formula & functional & remark & distance to the nearest Mn atom (at its lowest site) [Å] & height above the clean surface's outermost atom (at its lowest site) [Å] & Bader charge (at its lowest site) [e] & magnitude of its Hirshfeld spin moment (at its lowest site) [μB] \\
\hline
lone Mo adatom on the Mn-alloyed Ta(110) surface, with Mn in 25% of top-layer sites & PBEsol & the clean slab's structure differs between functionals; the added element's arrangement is assumed & 2.19 & 1.17 & -0.45 & 0.00 \\